Calculated properties

tetragonal YCd4PO4 (space group No. 123) by r²SCAN -> elastic stiffness constant C33 153.2 GPa, elastic stiffness constant C44 32.60 GPa